DFT results

DFT (r2SCAN) run on Ir4GeSb3 (space group P21/m) finished: cell volume per atom = 18.5 Å³ per atom
DFT (r2SCAN) run on cubic Ba₄Bi₆O₁₉ (space group I23) finished: cell volume per atom = 16.7 Å³ per atom
DFT (r2SCAN) run on trigonal HoIr₂P₂ (space group P3̄m1) finished: cell volume per atom = 17.0 Å³ per atom
r²SCAN+rVV10 run on tetragonal CsThIr₄Si₄ (space group P4/mmm) finished: cell volume per atom = 20.4 Å³ per atom
DFT (r2SCAN) run on trigonal LiTi₁₇Ta₃C₁₄O₁₀ (space group P3̄m1) finished: cell volume per atom = 10.7 Å³ per atom
hybrid DFT (HSE06) run on rhombohedral Na₃Ca₃NbO₇ (space group R3) finished: cell volume per atom = 12.8 Å³ per atom
r²SCAN+rVV10 run on monoclinic AgCdBeAlS₄ (space group Pc) finished: cell volume per atom = 19.9 Å³ per atom
hybrid DFT (HSE06) run on tetragonal BeHgSi₂As₄ (space group I4̄) finished: cell volume per atom = 21.3 Å³ per atom
DFT (r2SCAN) run on trigonal Zr₄Mn₃Fe₃CoRu (space group P3m1) finished: cell volume per atom = 15.5 Å³ per atom
r²SCAN+rVV10 run on cubic BaPd₈Bi₂₄ (space group Pm3̄) finished: cell volume per atom = 29.2 Å³ per atom
DFT (r2SCAN) run on hexagonal Hf₃Si₂N₂ (space group P6₃/mmc) finished: cell volume per atom = 13.8 Å³ per atom
DFT (r2SCAN) run on rhombohedral ScInO₃ (space group R3̄) finished: cell volume per atom = 12.2 Å³ per atom
DFT (r2SCAN) run on orthorhombic FrMgSb (space group Pnma) finished: cell volume per atom = 45.5 Å³ per atom
DFT (PBEsol) run on SbS (space group C2/c) finished: cell volume per atom = 27.6 Å³ per atom
DFT (r2SCAN) run on Sc2Ta2AlC2Cl (space group P63/mmc) finished: cell volume per atom = 14.7 Å³ per atom
DFT (r2SCAN) run on triclinic BePtBr₆ (space group P1) finished: cell volume per atom = 30.1 Å³ per atom